ordered In1.5Ga0.5O3 (R3) / r²SCAN / density 7.125 g/cm³ / mean distance to the nearest neighbour 2.045 Å / lattice constant a 5.379 Å / lattice constant c 14.23 Å / mean distance from the O site to its 4 nearest neighbours 2.148 Å